Calculated properties

- bare a-InGaZnO4, surface O atom (bonded to Ga and 3 In; 2.9 Å below the adsorbate-free surface's top heavy atom) beside reacted HF (split into F (on In and Zn) and H (on O)), adsorption density 0.86 nm⁻²: r2SCAN+rVV10 (remark: one small patch, and a learned potential made the glass; other products may be lower) O–Ga bond length 1.86 Å, minimum bond distance r_min(O–In) 2.19 Å, longest O–In bond length 2.37 Å